{"formula": "fluorinated α-Al2O3(0001), with 15.3 F per nm²", "case": "reaction Al* + 3 F* + 2 Hhfac(g) → Al vacancy + AlF(hfac)2(g) + 2 HF(g) at a top Al atom (originally bonded to 3 O and 3 F), 1.37 nm² cell", "xc": "r2SCAN+rVV10", "remark": "this method missed its lab check on which materials etch", "energy change of the overall reaction per etched atom [eV]": 3.79}
{"formula": "In2O3 bulk", "sg": "Ia-3", "case": "etch reaction 1/2 In2O3(s) + 3 HCl(g) + 2 CH3CN(g) → InCl3(CH3CN)2(g) + 1.5 H2O(g)", "xc": "HSE06-D3(BJ)//r2SCAN+rVV10", "remark": "only r2SCAN+rVV10 has a lab check's verdict", "energy change of the overall reaction per etched atom [eV]": -1.68}
{"formula": "PbF2 bulk", "sg": "Fm-3m", "case": "etch reaction PbF2(s) + CH4(g) → PbF(CH3)(g) + HF(g)", "xc": "r2SCAN+rVV10", "energy change of the overall reaction per etched atom [eV]": 4.18}
{"formula": "fluorinated beta-Ga2O3(010), 11.6 F/nm²", "case": "reaction Ga* + 3 F* + 2 Sn(acac)2(g) → Ga vacancy + GaF(acac)2(g) + 2 SnF(acac)(g) at a top Ga atom (originally bonded to 3 F and 2 O), periodic surface cell, 1.37 nm² in area", "xc": "r2SCAN+rVV10", "remark": "this method missed its lab check on which materials etch; the surface is metastable, as it has a lower form", "energy change of the overall reaction per etched atom [eV]": 3.39}
{"formula": "amorphous AlF3", "case": "reaction Al* + 3 F* + 3 Ga(NMe2)3(g) → Al vacancy + Al(NMe2)3(g) + 3 GaF(NMe2)2(g) at a top Al atom (originally bonded to 5 F), periodic surface cell, 1.39 nm² in area", "xc": "RPBE//r2SCAN+rVV10", "remark": "r2SCAN+rVV10 missed its lab check on which materials etch; one site of one small amorphous model", "energy change of the overall reaction per etched atom [eV]": 3.09}
{"formula": "fluorinated m-ZrO2(-111) with 18.0 F/nm²", "case": "reaction Zr* + 4 F* + TMEDA(g) → Zr vacancy + ZrF4(TMEDA)(g) (TMEDA = tetramethylethylenediamine) at a top Zr atom (originally bonded to already come out onto the surface, 6.4 Å from its site, and has 6 F), rebuilt surface, 1.33 nm² simulation cell", "xc": "RPBE//r2SCAN+rVV10", "remark": "not checked against measurements; the surface has many rebuilt forms, and lower ones may exist; the surface is metastable, as it has a lower form", "energy change of the overall reaction per etched atom [eV]": 0.00}
{"formula": "(100) surface of β-ZrF4", "case": "reaction Zr* + 4 F* + NH3(g) → Zr vacancy + ZrF4(NH3)(g) at a top Zr atom (originally bonded to 6 F), periodic surface cell, 1.54 nm² in area", "xc": "rev-vdW-DF2//r2SCAN+rVV10", "remark": "not checked against measurements", "energy change of the overall reaction per etched atom [eV]": 1.63}
{"formula": "LiF bulk", "sg": "Fm-3m", "case": "etch reaction LiF(s) + CH4(g) → Li(CH3)(g) + HF(g)", "xc": "ωB97M-V//r2SCAN+rVV10", "remark": "only r2SCAN+rVV10 has a lab check's verdict", "energy change of the overall reaction per etched atom [eV]": 5.51}
{"formula": "CuCl2 bulk", "sg": "C2/m", "case": "etch reaction CuCl2(s) + HCOOH(g) → CuCl(HCOO)(g) + HCl(g)", "xc": "rev-vdW-DF2//r2SCAN+rVV10", "remark": "only r2SCAN+rVV10 has a lab check's verdict", "energy change of the overall reaction per etched atom [eV]": 1.77}
{"formula": "fluorinated m-HfO2(-111) with 18.3 F/nm²", "case": "reaction Hf* + 4 F* + Si(CH3)3(OCH3)(g) → Hf vacancy + HfF3(OCH3)(g) + SiF(CH3)3(g) at a top Hf atom (originally bonded to already come out onto the surface, 6.3 Å from its site, and has 6 F), rebuilt surface, 1.31 nm² simulation cell", "xc": "HSE06-D3(BJ)//r2SCAN+rVV10", "remark": "r2SCAN+rVV10 missed its lab check on which materials etch; the surface has many rebuilt forms, and lower ones may exist; the surface is metastable, as it has a lower form", "energy change of the overall reaction per etched atom [eV]": 2.45}
{"formula": "bulk ZnO", "sg": "P63mc", "case": "etch reaction ZnO(s) + 2 HCl(g) + THF(g) → ZnCl2(THF)(g) + H2O(g)", "xc": "RPBE//r2SCAN+rVV10", "remark": "only r2SCAN+rVV10 has a lab check's verdict", "energy change of the overall reaction per etched atom [eV]": -1.21}
{"formula": "InF3(01-12)", "case": "reaction In* + 3 F* + 3 HNMe2(g) → In vacancy + In(NMe2)3(g) + 3 HF(g) at a top In atom (originally bonded to 6 F), 1.17 nm² cell", "xc": "rev-vdW-DF2//r2SCAN+rVV10", "remark": "r2SCAN+rVV10 missed its lab check on which materials etch", "energy change of the overall reaction per etched atom [eV]": 5.91}
{"formula": "NiF2(110)", "case": "reaction Ni* + 2 F* + Hacac(g) → Ni vacancy + NiF(acac)(g) + HF(g) at a top Ni atom (originally bonded to 5 F), 1.20 nm² cell", "xc": "ωB97M-V//r2SCAN+rVV10", "remark": "r2SCAN+rVV10 missed its lab check on which materials etch", "energy change of the overall reaction per etched atom [eV]": 4.79}
{"formula": "ScF3(100) surface at a six-coordinate site", "case": "reaction Sc* + 3 F* + Hacac(g) → Sc vacancy + ScF2(acac)(g) + HF(g) at a top Sc atom (originally bonded to 6 F), periodic surface cell, 1.62 nm² in area", "xc": "RPBE//r2SCAN+rVV10", "remark": "r2SCAN+rVV10 missed its lab check on which materials etch; includes a rearrangement of the surface; the vacancy's form may be peculiar to r2SCAN+rVV10", "energy change of the overall reaction per etched atom [eV]": 3.53}
{"formula": "Co bulk crystal", "sg": "P63/mmc", "case": "etch reaction Co(s) + 2 Hacac(g) → Co(acac)2(g) + H2(g)", "xc": "RPBE//r2SCAN+rVV10", "remark": "only r2SCAN+rVV10 has a lab check's verdict; another spin state is close in energy", "energy change of the overall reaction per etched atom [eV]": 0.84}
{"formula": "(100) surface of β-ZrF4 with one ZrF4 unit added", "case": "reaction Zr* + 4 F* + 2 Zn(C2H5)2(g) → ZrF2(C2H5)2(g) + 2 ZnF(C2H5)(g) at the added Zr atom (originally bonded to 6 F), periodic surface cell, 1.54 nm² in area", "xc": "RPBE//r2SCAN+rVV10", "remark": "r2SCAN+rVV10 missed its lab check on which materials etch", "energy change of the overall reaction per etched atom [eV]": 2.32}